Calculated properties

Zr4ON (I41md), (101) surface / DFT-r2SCAN / specific surface energy: 1.67 J m⁻²
(110) ZnGa<sub>2</sub>SiAs<sub>4</sub> surface (P-42m) / r2SCAN+rVV10 / specific surface energy: 0.86 J m⁻²
(01-12) InGaO<sub>3</sub> surface (R-3) / DFT-r2SCAN / specific surface energy: 1.36 J m⁻²
(113) Ta<sub>8</sub>CuAu<sub>3</sub> surface (Pmmm) / DFT-r2SCAN / specific surface energy: 2.25 J m⁻²
(112) PmCdF<sub>5</sub> surface (P-1) / r2SCAN+rVV10 / specific surface energy: 0.82 J m⁻²
(10-11) Mn<sub>8</sub>Co<sub>13</sub>Sb<sub>8</sub> surface (R3m) / DFT-r2SCAN / specific surface energy: 1.67 J m⁻²
(001) BaLa<sub>2</sub>Sn<sub>2</sub>Se surface (Pmmn) / r2SCAN+rVV10 / specific surface energy: 0.46 J m⁻²
Cd2TeSe (P-4m2), (100) surface / r2SCAN+rVV10 / specific surface energy: 0.41 J m⁻²
(11-1) Lu<sub>2</sub>NiSi<sub>6</sub> surface (C2/m), no spin / DFT-r2SCAN / specific surface energy: 1.51 J m⁻²
(111) VAl<sub>14</sub> surface (P4<sub>2</sub>/mnm) / DFT-r2SCAN / specific surface energy: 1.02 J m⁻²
(10-10) Ca<sub>3</sub>SbN surface (P6<sub>3</sub>/mmc) / DFT-r2SCAN (remark: may be polar) / specific surface energy: 0.95 J m⁻²
(102) Sr<sub>2</sub>As<sub>7</sub>I surface (P2<sub>1</sub>/m) / DFT-r2SCAN / specific surface energy: 0.22 J m⁻²
(132) Zr<sub>5</sub>In<sub>12</sub>Sn<sub>3</sub> surface (I4/m) / DFT-r2SCAN / specific surface energy: 0.88 J m⁻²
(100) Ba<sub>6</sub>RuPo<sub>2</sub> surface (Fm-3m) / r2SCAN+rVV10 / specific surface energy: 0.32 J m⁻²
(101) Rh<sub>5</sub>Bi<sub>8</sub> surface (C2/m) / r2SCAN+rVV10 / specific surface energy: 0.69 J m⁻²
(116) Zr<sub>2</sub>Co<sub>2</sub>Ga<sub>3</sub>Al<sub>7</sub> surface (I4mm), no spin / DFT-r2SCAN / specific surface energy: 1.57 J m⁻²
(201) SrIrSi<sub>4</sub> surface (Pmma) / DFT-PBEsol / specific surface energy: 0.72 J m⁻²
Y2Ti2Si2O11 (P21/c), (001) surface / DFT-r2SCAN / specific surface energy: 0.99 J m⁻²
UO2(SeO3) (P21/m), (100) surface / r2SCAN+D4 / specific surface energy: 0.21 J m⁻²
(0001) CuCoAl<sub>2</sub>O<sub>6</sub> surface (R3) / r2SCAN+U / specific surface energy: 1.80 J m⁻²
SrLaSnSbO7 (Imma), (010) surface / DFT-r2SCAN / specific surface energy: 1.44 J m⁻²
(310) Ca<sub>3</sub>LaAsSe<sub>3</sub> surface (I-43m) / r2SCAN+rVV10 / specific surface energy: 0.77 J m⁻²
Sc2Fe3Co (R-3m), (01-15) surface / DFT-r2SCAN / specific surface energy: 2.16 J m⁻²
Bi8In3IrTa3AsO28 (P1), (101) surface / DFT-r2SCAN (remark: may be polar) / specific surface energy: 0.86 J m⁻²